Computed values

compound	system	functional	remark	ground-state Bader charge of W [e]	final-state partial charge on W from Bader analysis, including the charge of the core hole [e]
bare W(110)	surface W atom (bonded to 10 W, and to Ge of the adsorbate; 0.1 Å above the adsorbate-free surface's top heavy atom) beside reacted GeH4 (split into GeH (on W) and 3 × H (on W)), coverage 0.88 per nm²	r2SCAN on r2SCAN+rVV10 geometries	other products may be lower	0.08	-0.50